formula & space group & case & method & result & measured \\
\hline
In2AlP3 & I-4m2 & - & r²SCAN & crystal density 4.06 g/cc; energy above the convex hull of competing phases 15 meV per atom; cohesion energy 3.58 eV/atom & - \\
YHf3N4 & Cmmm & - & r²SCAN & crystal density 11.58 g/cc; energy above the convex hull of competing phases 40 meV per atom; cohesion energy 7.20 eV/atom; total density of states (TDOS) at EF 0.26 per eV per atom & - \\
Tc2Co & Cmcm & - & r²SCAN & crystal density 10.75 g/cc; energy above the convex hull of competing phases 124 meV per atom; cohesion energy 5.63 eV/atom; total density of states (TDOS) at EF 0.87 per eV per atom & - \\
BiRhTe & P213 & - & r2SCAN+rVV10 & crystal density 10.45 g/cc; energy above the convex hull of competing phases -80 meV per atom; cohesion energy 4.06 eV/atom & BiRhTe (pyrite type): density 10.61 g/cm³ (298 K, X-ray density) \\
La4Au2O9 & Pbcn & - & r²SCAN & crystal density 7.79 g/cc; energy above the convex hull of competing phases 7 meV per atom; cohesion energy 5.84 eV/atom & - \\
Tl4As2O7 & P-3m1 & - & r2SCAN+rVV10 & crystal density 7.88 g/cc; energy above the convex hull of competing phases 10 meV per atom; cohesion energy 3.95 eV/atom & - \\
TiAs2-type hafnium diantimonide & - & no spin & r2SCAN+rVV10 & crystal density 9.74 g/cc; cohesion energy 4.59 eV/atom; total density of states (TDOS) at EF 0.172 per eV per atom & - \\
Ti2Co12P7 & P-6 & - & r²SCAN & crystal density 7.29 g/cc; energy above the convex hull of competing phases -5 meV per atom; cohesion energy 4.93 eV/atom; total density of states (TDOS) at EF 0.40 per eV per atom & - \\
monoclinic double perovskite Sr2CaMoO6 & - & - & r2SCAN+rVV10 & crystal density 4.95 g/cc; energy above the convex hull of competing phases -25 meV per atom; cohesion energy 5.91 eV/atom & - \\
BaCaSn & Pnma & - & r2SCAN+rVV10 & crystal density 4.37 g/cc; energy above the convex hull of competing phases -58 meV per atom; cohesion energy 3.48 eV/atom & - \\
InSiSb & Imm2 & - & r2SCAN+rVV10 & crystal density 5.05 g/cc; energy above the convex hull of competing phases 155 meV per atom; cohesion energy 3.40 eV/atom; total density of states (TDOS) at EF 0.01 per eV per atom & - \\
Ni2AlGe3 & C2221 & - & r²SCAN & crystal density 7.00 g/cc; energy above the convex hull of competing phases 53 meV per atom; cohesion energy 4.35 eV/atom; total density of states (TDOS) at EF 0.22 per eV per atom & - \\
hexagonal FeInO3 & - & - & r²SCAN & crystal density 6.19 g/cc; energy above the convex hull of competing phases 13 meV per atom; cohesion energy 4.87 eV/atom & - \\
Mg11V6O26 & P-1 & - & r2SCAN+U & crystal density 3.26 g/cc; energy above the convex hull of competing phases 34 meV per atom & - \\
CdGa4As4Se & R3m & - & r²SCAN & crystal density 5.37 g/cc; energy above the convex hull of competing phases 24 meV per atom; cohesion energy 3.14 eV/atom & - \\
PtGeSe & Pca21 & - & r2SCAN+rVV10 & crystal density 10.45 g/cc; energy above the convex hull of competing phases -201 meV per atom; cohesion energy 4.92 eV/atom & density 10.57 g/cm³ (X-ray density) \\
half-Heusler VCoSb & - & - & r²SCAN & crystal density 7.83 g/cc; energy above the convex hull of competing phases 53 meV per atom; cohesion energy 4.14 eV/atom; total density of states (TDOS) at EF 0.96 per eV per atom & - \\
MgCdSeS & Pna21 & - & r²SCAN & crystal density 4.00 g/cc; energy above the convex hull of competing phases 48 meV per atom; cohesion energy 3.24 eV/atom & - \\
Mn3As & Cmcm & - & r²SCAN & crystal density 7.03 g/cc; energy above the convex hull of competing phases 156 meV per atom; cohesion energy 3.26 eV/atom; total density of states (TDOS) at EF 0.53 per eV per atom & - \\
RuBe4 & Cmcm & - & r²SCAN & crystal density 5.01 g/cc; energy above the convex hull of competing phases 57 meV per atom; cohesion energy 4.59 eV/atom; total density of states (TDOS) at EF 0.27 per eV per atom & - \\
Ba2MnTiO5 & Ima2 & - & r2SCAN+U & crystal density 5.75 g/cc; energy above the convex hull of competing phases 44 meV per atom & - \\
AgHfF6 & C2/m & - & r²SCAN & crystal density 4.65 g/cc; energy above the convex hull of competing phases 76 meV per atom; cohesion energy 4.78 eV/atom & - \\
Gd3BiO3 & C2/m & - & r²SCAN & crystal density 8.81 g/cc; energy above the convex hull of competing phases 8 meV per atom; cohesion energy 6.23 eV/atom & - \\
La2MoO6 & I41/acd & - & r²SCAN & crystal density 5.78 g/cc; energy above the convex hull of competing phases -56 meV per atom; cohesion energy 6.57 eV/atom & - \\
Cs4ZnP2 & R-3m & - & r2SCAN+U & crystal density 3.62 g/cc; energy above the convex hull of competing phases -119 meV per atom & - \\
Be3Si9B36C & R3m & - & r²SCAN & crystal density 2.35 g/cc; energy above the convex hull of competing phases 38 meV per atom; cohesion energy 5.86 eV/atom & - \\
Gd3GaO6 & Cmc21 & - & r²SCAN & crystal density 7.64 g/cc; energy above the convex hull of competing phases -9 meV per atom; cohesion energy 6.54 eV/atom & - \\
Hf2Ga & I4/mcm & - & r²SCAN & crystal density 12.06 g/cc; energy above the convex hull of competing phases -10 meV per atom; cohesion energy 5.65 eV/atom; total density of states (TDOS) at EF 0.83 per eV per atom & - \\
MnNiSb2 & P-3m1 & - & r²SCAN & crystal density 7.69 g/cc; energy above the convex hull of competing phases 74 meV per atom; cohesion energy 3.45 eV/atom; total density of states (TDOS) at EF 0.57 per eV per atom & - \\
MgAu2GeSe4 & I-4 & - & r2SCAN+rVV10 & crystal density 6.69 g/cc; energy above the convex hull of competing phases 151 meV per atom; cohesion energy 3.40 eV/atom & - \\
K5AuP2 & P63/mmc & - & r²SCAN & crystal density 2.92 g/cc; energy above the convex hull of competing phases -26 meV per atom; cohesion energy 2.31 eV/atom & - \\
Zr3TiO8 & Fmm2 & - & r2SCAN+rVV10 & crystal density 5.66 g/cc; energy above the convex hull of competing phases 18 meV per atom; cohesion energy 7.48 eV/atom & - \\